When the (11-20) surface of LuCuO2 in R-3m (6.8 Å film) is calculated with PBEsol, the ionization potential is 4.15 eV. When the (100) surface of MgHg2Te3 in Cmc21 (13.7 Å film) is calculated with HISS, the ionization potential is 6.04 eV. We ran r²SCAN+rVV10 on the (11-20) surface of Ga3BN3P in P3m1 (6.4 Å film) and found that its ionization potential is 5.40 eV. We ran PBEsol on Ca3HfZr2N6(100) surface in C2/m (film thickness 21.1 Å) and found that its ionization potential is 3.33 eV. We ran MVS on a sheet of LiH2N in C2/c (2 layers) and found that its ionization potential is 4.59 eV. We ran HSE06 on Zn3Se2Te(100) surface in I-4m2 (film thickness 8.2 Å) and found that its ionization potential is 5.91 eV. We ran HSE06 on Fr4HfTe4(110) surface in I-42m (film thickness 5.5 Å) and found that its ionization potential is 4.08 eV. When Tl2RuCl2Br4(110) surface in C2/m (film thickness 17.0 Å) is calculated with HSE06 (remark: doubtful: this k-mesh is coarse for a metal), the ionization potential is 6.75 eV. When CaSbO4(100) surface in P-1 (film thickness 15.4 Å) is calculated with LDA, the ionization potential is 6.74 eV. We ran HSE06 on BaSnS3(010) surface in Pnma (film thickness 7.9 Å) and found that its ionization potential is 6.05 eV. We ran r2SCAN on a (110) thin film of FrTlCl3 (~8 Å thick, outermost Cl replaced by F) and found that its ionization potential is 6.30 eV. When orthorhombic CaGeO3 perovskite(100) surface (film thickness 8.0 Å) is calculated with PBEsol, the ionization potential is 6.38 eV. When the neutral point defect Si_Te in a sheet of YSiTe3 (supercell size: 40 atoms) is calculated with r2SCAN, the ionization potential is 5.82 eV. When Zr2N2O(101) surface in I4/mmm (film thickness 7.5 Å) is calculated with r²SCAN+D3(BJ)-ATM+SOC, the ionization potential is 5.09 eV. We ran r²SCAN+D3(BJ) on an atomically thin sheet of TiSn3S8 in P2/m (1L) and found that its ionization potential is 6.78 eV. We ran mTASK on NaBeP(11-20) surface in P-6m2 (film thickness 20.1 Å) and found that its ionization potential is 4.06 eV. We ran HSE06 on Na3CrO4(100) surface in I-42m (film thickness 5.0 Å) and found that its ionization potential is 4.08 eV. We ran PBEsol on SrCaHgAs2(100) surface in Cmc21 (film thickness 8.7 Å) and found that its ionization potential is 4.00 eV. We ran r2SCAN on an atomically thin sheet of Zr2TiPdTe8 and found that its ionization potential is 4.83 eV. We ran HSE06 on the (010) surface of Hf2WTiO8 in Imm2 (10.1 Å film) and found that its ionization potential is 4.43 eV. When AlB2N2P(100) surface in I-4m2 (film thickness 5.9 Å) is calculated with r²SCAN+D3(BJ)-ATM (remark: doubtful: the cells may differ in a second way, such as a distortion that only some of them made, so their differences needn't come from the stated change), the ionization potential is 4.71 eV. When a sheet of Ag2WSe4 in I-42m (1 layer) is calculated with optB86b-vdW, the ionization potential is 5.19 eV. We ran PBEsol on Li4CuNCl2(100) surface in Immm (film thickness 7.2 Å) and found that its ionization potential is 3.39 eV. We ran r2SCAN on the (11-20) surface of SrCoSeO6 in P312 (7.3 Å film) and found that its ionization potential is 6.80 eV.